compound & symmetry & system & functional & remark & result \\
\hline
tetragonal ZnIn$_{2}$SnAs$_{4}$ & I$\bar{4}$2m & chlorine in an interstitial position & a hydrogen-like model (on r²SCAN+rVV10's band mass) & a hydrogen-like estimate & donor level below the CBM 0.00 eV; depth of the deepest CTL from the closest band edge 0.00 eV \\
monoclinic LaAu$_{3}$Si$_{2}$ & C2/m & - & r²SCAN+rVV10 & - & bulk modulus 108 GPa \\
rhombohedral K$_{3}$Mn$_{2}$O$_{8}$ & R$\bar{3}$m & - & HSE06 & - & calculated VBM–CBM gap 0.19 eV \\
hexagonal MgTa$_{2}$N$_{3}$ & P6$_{3}$/mcm & - & r2SCAN & - & mass density 11.60 g/cm³; E$_{hull}$ (compound itself excluded from the hull) -64 meV atom⁻¹; cohesive energy E$_{c}$ 6.74 eV atom⁻¹; electronic DOS g(E$_{F}$) 0.00 per eV per atom \\
Mg17AuAl11 & Cm & - & r2SCAN & - & ΔH$_{f}$ -0.07 eV atom⁻¹ \\
orthorhombic TbCuSi$_{2}$ & Cmcm & - & r2SCAN & - & mass density 6.87 g/cm³; E$_{hull}$ (compound itself excluded from the hull) 32 meV atom⁻¹; electronic DOS g(E$_{F}$) 0.19 per eV per atom \\
stannite Cu$_{2}$CdSiTe$_{4}$ & - & - & r²SCAN+rVV10 & - & crystal elongation from the Wulff construction 1; flatness of the equilibrium crystal shape 1.25; area fraction of the dominant facet family in the Wulff shape 42 %; mean surface energy of the equilibrium morphology 0.531 J/m²; formation energy E$_{f}$ of 5 nm NPs -0.089 eV atom⁻¹; sphericity Ψ of the equilibrium particle shape 0.95 \\
monoclinic NiPtGe$_{2}$(1 1 $\bar{1}$) & P2$_{1}$/m & - & r2SCAN & on (11−1), O next to Ge and Ni, H to Pt & r2SCAN final-state (FS) energy of H$_{2}$O split into neighbouring adsorbates -0.10 eV \\
Y2SiO5 & C2/c & - & r2SCAN & - & volume 14.2 Å^3/atom \\
Zr6Co2N & P21/c & (011) surface, no spin & r2SCAN & - & surface energy 1.91 J/m² \\
monoclinic ScSb$_{3}$Se$_{6}$ & P2$_{1}$/m & - & G0W0 from r²SCAN (with r²SCAN's spin-orbit coupling added) & - & calculated direct QP gap (G₀W₀+SOC) 0.89 eV; calculated difference between the direct and fundamental band gaps (G0W0+SOC) 0.00 eV \\
tetragonal CoPt$_{4}$ & I4/mmm & - & r2SCAN & the magnetic order is undecided & largest atomic magnetic moment 2.27 μ_B; μ_0M_s 0.54 T; abs((N_↑ − N_↓)/(N_↑ + N_↓)) at E$_{F}$ 39 %; E(lowest non-FM order) − E(FM) 6 meV per magnetic atom \\